{"compound": "BiGaHf2Ni2", "space_group": "No. 122", "method": "optB86b-vdW", "remark": "doubtful: it includes the strain energy of another functional's geometry", "formation energy [eV/atom]": -0.49}
{"compound": "Ag2CoSc3", "space_group": "No. 65", "method": "optB86b-vdW", "remark": "doubtful: it includes the strain energy of another functional's geometry", "formation energy [eV/atom]": -0.32}
{"compound": "ordered Al0.625Ga0.375As0.75Sb0.25", "space_group": "No. 8", "method": "r²SCAN", "formation energy [eV/atom]": -0.44}
{"compound": "Fe2Si2U", "space_group": "No. 139", "method": "SevenNet-0 (machine-learned potential)", "formation energy [eV/atom]": -0.56}
{"compound": "Mo2Se5TeV", "space_group": "No. 8", "system": "atomically thin sheet, 1 monolayer", "method": "HSE06+D3(BJ)", "remark": "doubtful: it includes the strain energy of another functional's geometry", "formation energy [eV/atom]": -0.51}
{"compound": "Na8Mo2N4SO3", "space_group": "P1", "method": "HSE06", "formation energy [eV/atom]": -1.02}
{"compound": "C2Ge8PbSi8Sn", "space_group": "No. 1", "method": "PET-OMat-S (machine-learned potential)", "formation energy [eV/atom]": 0.24}
{"compound": "Al4CuPdSc2", "space_group": "No. 38", "method": "r²SCAN-L", "remark": "doubtful: it includes the strain energy of another functional's geometry", "formation energy [eV/atom]": -0.61}
{"compound": "As4CdGaInSi", "space_group": "No. 82", "method": "PET-OMat-S (machine-learned potential)", "formation energy [eV/atom]": -0.19}
{"compound": "La2Ni2Sn", "space_group": "P4/mbm", "method": "PBEsol", "formation energy [eV/atom]": -0.54}
{"compound": "ordered Rb0.5K2.5P", "space_group": "No. 156", "method": "PET-OMAD-S (machine-learned potential)", "formation energy [eV/atom]": -0.21}
{"compound": "Co4Mn2Ni8PdPt", "space_group": "No. 121", "method": "PBEsol", "formation energy [eV/atom]": 0.00}
{"compound": "Cl2Se2Th", "space_group": "No. 12", "method": "PET-MAD-S 1.6+D3(BJ) (machine-learned potential)", "formation energy [eV/atom]": -1.93}
{"compound": "La4SSe5", "space_group": "Immm", "method": "HSE06", "remark": "doubtful: it includes the strain energy of another functional's geometry", "formation energy [eV/atom]": -2.24}
{"compound": "As3In5NSb", "space_group": "No. 160", "method": "r²SCAN", "formation energy [eV/atom]": -0.12}
{"compound": "AsNbRh", "space_group": "No. 62", "method": "r²SCAN", "formation energy [eV/atom]": -0.67}
{"compound": "Sc4CuAuAg6", "space_group": "I4mm", "method": "r²SCAN+SOC", "remark": "doubtful: it includes the strain energy of another functional's geometry", "formation energy [eV/atom]": -0.38}
{"compound": "Br4InOTa", "space_group": "No. 5", "method": "HSE06", "remark": "doubtful: it includes the strain energy of another functional's geometry", "formation energy [eV/atom]": -1.37}
{"compound": "Ga2VZn", "space_group": "No. 119", "method": "HSE06", "remark": "doubtful: it includes the strain energy of another functional's geometry", "formation energy [eV/atom]": -0.14}
{"compound": "NZn3Zr3", "space_group": "No. 227", "method": "r²SCAN+SOC", "formation energy [eV/atom]": -0.85}
{"compound": "Mo4RhV5", "space_group": "No. 123", "method": "r²SCAN", "formation energy [eV/atom]": -0.19}
{"compound": "Cs2AgPbCl6", "space_group": "Fm-3m", "method": "SevenNet-0 (machine-learned potential)", "formation energy [eV/atom]": -1.39}
{"compound": "CFFrO3Pb", "space_group": "No. 187", "method": "r²SCAN", "formation energy [eV/atom]": -1.91}
{"compound": "Al9Nb2Ta", "space_group": "No. 12", "method": "PBEsol", "formation energy [eV/atom]": -0.40}
{"compound": "IrLaMgSi2", "space_group": "No. 119", "method": "optB86b-vdW", "remark": "doubtful: it includes the strain energy of another functional's geometry", "formation energy [eV/atom]": -0.74}
{"compound": "Hf2N4NbZr", "space_group": "No. 187", "method": "PBEsol", "formation energy [eV/atom]": -1.70}
{"compound": "monoclinic Bi2Rh", "method": "r²SCAN+SOC", "remark": "doubtful: it includes the strain energy of another functional's geometry", "formation energy [eV/atom]": -0.16}
{"compound": "C2CrNb2W", "space_group": "No. 99", "method": "LDA", "remark": "doubtful: it includes the strain energy of another functional's geometry", "formation energy [eV/atom]": -0.42}
{"compound": "Zr2Ni2InSb", "space_group": "I-42d", "method": "PET-OMat-S (machine-learned potential)", "formation energy [eV/atom]": -0.61}
{"compound": "Bi2In2Sb2Te9", "space_group": "No. 8", "system": "atomically thin sheet, 1 monolayer", "method": "r²SCAN+D3(BJ)", "formation energy [eV/atom]": -0.19}
{"compound": "B6Ta2W", "space_group": "No. 166", "method": "MS2", "formation energy [eV/atom]": -0.41}
{"compound": "Hf4Bi5Sb3", "space_group": "Fmm2", "method": "HSE06", "formation energy [eV/atom]": -0.24}